intermetallic Co10NiCu (P3m1, trigonal), +1.6% biaxial strain in the (0001) plane | EAM (force field) | strain-induced change in total energy: 5.573 meV atom⁻¹ | mean in-plane stress σ_∥ (positive = tensile): 4.773 GPa